Simulation summary

A surface Hf atom (bonded to 3 O and 4 F, and to F of the adsorbate; 2.2 Å below the adsorbate-free surface's top heavy atom) beside intact adsorbed CHF3 on fluorinated monoclinic HfO2(-111), with 18.3 F per nm² (coverage 0.76 per nm²) was studied in r2SCAN on r2SCAN+rVV10 geometries (remark: the surface is metastable, as it has a lower form), where its initial-state Bader charge of Hf (no core hole) equals 2.71 e and its Bader charge on core-ionised Hf, counting the hole's positive charge equals 2.90 e.